DFT results

RPBE//rev-vdW-DF2 gives CF3CO* dissociation to CCF3* + O* on O/Ir(111) with an initial coverage of 5.8 O atoms/nm² (surface cell area 1.03 nm²) (remark: the barrier may be too high, as the path starts above the reactants' lowest state) an ETS − EIS, with the adsorbed reactant as initial state of 2.14 eV, an Ea,rev (from separately adsorbed products) of 1.67 eV and a ΔΔE_TS (covered − clean, each vs. gas phase) of 0.83 eV.
r2SCAN+rVV10//rev-vdW-DF2 gives N2O(ads) → N2(ads) + O(ads) on Ru(0001) at a Cl precoverage of 5.9 nm⁻² (surface cell area 1.02 nm²) (remark: the same calculation in rev-vdW-DF2 missed its lab check on clean surfaces' barriers; the saddle is mainly another motion than the bond's breaking) an ETS − EIS, with the adsorbed reactant as initial state of 0.85 eV, an Ea,rev (from separately adsorbed products) of 3.96 eV, a TS energy vs. gas-phase reactant of 0.05 eV and a ΔΔE_TS (covered − clean, each vs. gas phase) of 1.49 eV.
RPBE//rev-vdW-DF2 gives the reaction Al(CH3CH(CH2)CH3)(Me-amd)* → Al(Me-amd)* + CH3CH(CH2)CH3* on Al-terminated NiAl(100) (Me-amd: N,N'-dimethylacetamidinate) an ETS − EIS, with the adsorbed reactant as initial state of 1.67 eV.
rev-vdW-DF2 predicts that Cp(ads) → cyclo[CCHCHCHCH](ads) + H(ads) on the Rh(100) surface (remark: this method missed its lab check) has an ETS − EIS, with the adsorbed reactant as initial state of 1.32 eV.
optB88-vdW//rev-vdW-DF2 predicts that the reaction Al(iPr-amd)(CH3)2* → Al(CH3)2* + iPr-amd* on Al-terminated Ni2Al3(10-11) (iPr-amd: N,N'-diisopropylacetamidinate) (remark: the same calculation in rev-vdW-DF2 missed its lab check; the saddle has no imaginary mode on a rigid slab; the barrier may be far too high, as the path may not begin at the reactant's lowest pose; the saddle is mainly another motion than the bond's breaking) has an ETS − EIS, with the adsorbed reactant as initial state of 0.63 eV and a TS energy vs. gas-phase reactant of -1.25 eV.
rev-vdW-DF2 predicts that the reaction HN(CH3)2* → N(CH3)2* + H* on Co/Si-terminated CoSi2(110) (remark: this method missed its lab check) has an ETS − EIS, with the adsorbed reactant as initial state of 1.07 eV and a TS energy vs. gas-phase reactant of -0.18 eV.
RPBE//rev-vdW-DF2 predicts that dissociation of adsorbed Al(CH3CH(CH2)CH3)(ethylcyclopentadienyl) into adsorbed Al(ethylcyclopentadienyl) and adsorbed CH3CH(CH2)CH3 on the Al/Ru-terminated (110) surface of RuAl (remark: an adsorbate's ring lies on the surface, and has nearly left its metal) has an ETS − EIS, with the adsorbed reactant as initial state of 0.65 eV.
RPBE//rev-vdW-DF2 gives cyclo[CCCH2CHCHCHCHCH2]* → cyclo[CCCH2CHCHCHCHCH]* + H* on Al/Cu-terminated θ-CuAl2(101) an ETS − EIS, with the adsorbed reactant as initial state of 1.09 eV.